First-principles data

| Formula | Case | Theory | Remark | Result |
|---|---|---|---|---|
| rearranged form of amorphous HfO2 with F, then modified (O replaced by 2 F: 3.3 per nm²) | recoil ejection of HfF from the surface, COM kick to HfF along the outward normal, 6 Hf-F bonds to slab, group's Hf at depth 1.82 Å from topmost atom, A_cell = 1.19 nm², T = 0 K | r2SCAN+rVV10 on r2SCAN geometries | not checked against measurements; a learned potential made the glass | frozen-atom removal energy (to take neutral HfF far away with every atom frozen) 22.72 eV |
| clean Al(111) surface after addition of 10.9 Cl/nm² | recoil ejection of AlCl from the surface, kick along the outward normal to the group fragment of 1 Al and 1 Cl as a whole with ligands that it shared with its neighbours, which has 7 Al-Al and 1 Cl-Al bonds to the surface and whose Al lies 5.66 Å below the highest atom, 0.83 nm² cell at 0 K | PBEsol on r2SCAN geometries | the same calculation in r2SCAN missed its lab check on differences between elements' cohesive energies | frozen-atom removal energy (to take neutral fragment of 1 Al and 1 Cl far away with every atom frozen) 2.64 eV |
| Si(110) surface capped with one H per outermost atom and then modified by adding HCl at an areal density of 1.6 nm⁻² | recoil ejection of Cl from the surface, 1.25 nm² slab at 0 K, outermost Cl launched along the outward normal, 1 bond to substrate Si | DFT-r2SCAN | this method missed its lab check on differences between elements' cohesive energies | frozen-atom removal energy (to take neutral Cl far away with every atom frozen) 4.47 eV |